Computed values

[GGA-PBE] InGa2AsSb2 (space group P3m1), (11-20) surface, 4.4 Å film: E_surf = 0.3 J/m²
[GGA-PBE] orthorhombic Ta2HfSi6 (space group C222, #21), (001) surface plane, 19.9 Å thick (remark: doubtful: it includes the strain energy of another functional's geometry): E_surf = 2.4 J/m²